First-principles data

crystal & system & method & remark & E$_{seg}$ relative to the same defect in bulk Al$_{3}$Sc (negative = bound) [eV] \\
\hline
diffusion of the Al self-interstitial along the coincidence interface of Al3Sc(111) with N-terminated WC-type TaN(0001) & matched at 1:4 surface cells, rotated by 0°, TaN strained by -1.6% and -1.6% & GGA-PBEsol & the same calculation in r2SCAN missed its lab check; an idealized interface & -0.57 \\
diffusion of the Sc vacancy along the Σ5 (210)[001] symmetric tilt grain boundary in L12 Al3Sc & - & GGA-PBEsol & not checked against measurements & -0.28 \\